Calculated properties

formula, space group, case, functional, remark, result
Ni6CuAgSnPb11, Pm, -, SevenNet-0 (machine-learned potential), -, formation energy per atom 0.1 eV/atom
ordered Sn0.5Ge0.5Te, Pmc2_1, "isolated sheet, 3L", DFT (LDA), doubtful, VBM depth below vacuum 4.0 eV
Pt4Ni, I4/m, "(110) surface, 12.9 Å film", DFT-HSE06, doubtful: it includes the strain energy of another functional's geometry, surface energy σ 1.9 J m⁻²
WAl5, P6_322, "lanthanum atom occupying a tungsten lattice site (La_W), 1/8 substitution", DFT-PBEsol, -, electronic DOS in a window of about ±0.4 eV centered on the Fermi energy 0.310 states/eV per atom
Ga3P2As, P3m1, "Sn substituting for Ga (site 2 of 6), 1 in 24", DFT-HSE06, doubtful: it includes the strain energy of another functional's geometry, substitution energy 2.0 eV
Ta4NbW(110) surface, P4/mmm, 6.9 Å thick film, DFT-HSE06, -, calculated energy gap 0.0 eV
CuV2F12, -, "oxygen atom occupying a fluorine lattice site (O_F) (site 6 of 6) in a sheet, x_O = 2.08%", DFT-r2SCAN, doubtful, CBM depth below vacuum 8.0 eV
Hf3ScAs2, P-4m2, -, MS-B86bl, -, reflectivity R(λ = 589 nm) 49.39 %; n(589 nm) 3.323; absorption index k at 589 nm 2.752; n(193 nm) 1.899; absorption index k at 193 nm 2.421
Sc3Hf2N4, C2/m, "As substituting for N (next to 3 Hf and 3 Sc), 1 in 12", DFT-r2SCAN, -, electronic DOS in a window of about ±0.4 eV centered on the Fermi energy 0.328 states/eV per atom
TaMo3S7Te, P3m1, "neutral interstitial tantalum (Ta_i), 36-atom simulation cell, with respect to the elemental phases", optB88-vdW, doubtful: it includes the strain energy of another functional's geometry, E_f 2.0 eV
ScRu3Sn2, P-3m1, -, MACE-MPA-0 (machine-learned potential), -, frequency of the lowest Γ-point optical mode (negative values denote imaginary frequencies) 82.04 cm^-1
In2SiS2Se, P-1, "sheet, 1 layer", DFT (LDA), -, VBM depth below vacuum 5.2 eV